Calculated properties

| compound | space group | case | method | net magnetic moment of the vacancy supercell relative to the pristine supercell [μ_B] |
|---|---|---|---|---|
| K2B4O5(OH)4·H2O | P-1 | neutral Vac_K | DFT (r2SCAN) | 0.97 |
| MgZnSnO4 | Imma | neutral Vac_Zn | DFT (r2SCAN) | 2 |
| ordered Sc0.125Ga0.875N | Cm | neutral Vac_N | DFT (r2SCAN) | 1 |
| GdAuZn2 | Cmcm | neutral Au vacancy | DFT (r2SCAN) | 0.26 |